DFT results

At the r²SCAN level, the (111) face of titanium dioxide (TiO₂) (P4₂/mnm, #136) (rutile-type structure, 15.3 Å slab, relaxed in the 1×1 cell, a corrugated cut whose sides interlock by 0.24 Å, with O outermost on both sides) (remark: may depend on the slab's thickness; the clean faces are a reconstruction, which may need heat to form; may be a surface state) shows an ionisation potential, lower of its 2 distinct values of 6.90 eV and a depth of the highest occupied level below the vacuum level, larger of 2 distinct values of 9.38 eV.
At the r²SCAN level, the (100) face of barium fluoride (BaF₂) (Fm3̄m, #225) (fluorite-type structure, 15.5 Å slab, relaxed in the 1×1 cell, a cut that shares one atomic plane's atoms between the two sides, with F outermost on both sides) (remark: may be a surface state) shows a binding energy of the highest occupied state relative to the vacuum level of 7.63 eV.